Computed values

Pd4CoFe (space group C2/m) was studied in r²SCAN, where its normalized volume derivative of the magnetic moment, (V/M)(dM/dV) equals 0.08 and its inverse volume compressibility equals 179 GPa.